the reaction CH3CH2I* → C2H5* + I* on Rh(111) precovered with 3.0 CH2CHCH2 per nm², 1.01 nm² cell / rev-vdW-DF2 / C–I distance in the transition state, breaking bond 2.85 Å / abs(ν_imag) at the TS, rigid slab 251 cm^-1 / net Bader charge of the adsorbate at the transition state -0.04 e / ZPVE correction to the forward barrier height -0.05 eV